Crystal & Theory & Result \\
\hline
tetragonal ZnF₂ (101)/trigonal SiO₂ (10-10) junction & r2SCAN+rVV10 & minimum atom–atom distance between film and substrate 1.63 angstrom \\
B1 NdSb (100)/cubic In₂O₃ (100) junction & r2SCAN+rVV10 & minimum atom–atom distance between film and substrate 2.26 angstrom \\
face-centered cubic Au (111)/cubic C (110) junction, coincidence cell 2 & r2SCAN+rVV10 & minimum atom–atom distance between film and substrate 2.26 angstrom \\
cubic Ca (100)/L12 ThRh₃ (100) junction, coincidence cell 3 & r2SCAN+rVV10 & minimum atom–atom distance between film and substrate 2.80 angstrom; V_CPD -1.98 eV \\
cubic LiZn (110)/rhombohedral InF₃ (10-14) junction & r2SCAN+rVV10 & minimum atom–atom distance between film and substrate 1.80 angstrom; interface dipole -0.817 eV \\
hexagonal Cr₂AlC (0001)/hexagonal GaS (0001) junction & r2SCAN+rVV10 & minimum atom–atom distance between film and substrate 2.26 angstrom; interface dipole 0.471 eV \\
cubic GaN (110)/hexagonal CrSi₂ (10-10) junction & r2SCAN+rVV10 & minimum atom–atom distance between film and substrate 1.81 angstrom \\
face-centered cubic Pb (111)/hexagonal GaN (10-10) junction & r2SCAN+rVV10 & minimum atom–atom distance between film and substrate 2.44 angstrom; interface dipole -0.723 eV \\
Im-3m Mo(110) on Pm-3m K3AuO(110) & r2SCAN+rVV10 & minimum atom–atom distance between film and substrate 3.31 angstrom; interface dipole 2.83 eV \\
tetragonal CuMnAs (100)/hexagonal AuSn (0001) junction & r2SCAN+rVV10 & minimum atom–atom distance between film and substrate 2.57 angstrom \\
face-centered cubic Al (111)/monoclinic B₄C (010) junction & r2SCAN+rVV10 & minimum atom–atom distance between film and substrate 1.99 angstrom; interface dipole 0.0119 eV \\
cubic TaN (100)/trigonal Si₃N₄ (10-10) junction & r2SCAN+rVV10 & minimum atom–atom distance between film and substrate 1.68 angstrom; interface dipole -2.79 eV \\
face-centered cubic Al (111)/rhombohedral CdCl₂ (0001) junction & r2SCAN+rVV10 & minimum atom–atom distance between film and substrate 3.51 angstrom; interface dipole 0.0350 eV \\
Fm-3m TiN(100) on Pnma BeAl2O4(010) & r2SCAN+rVV10 & minimum atom–atom distance between film and substrate 1.88 angstrom; interface dipole -0.250 eV \\
Fm-3m ThSe(100) on R-3m Cs2O(0001) & r2SCAN+rVV10 & minimum atom–atom distance between film and substrate 3.68 angstrom; interface dipole 1.07 eV \\
tetragonal CuMnAs (001)/B1 MgO (100) junction & r2SCAN+rVV10 & minimum atom–atom distance between film and substrate 2.20 angstrom; interface dipole 1.70 eV \\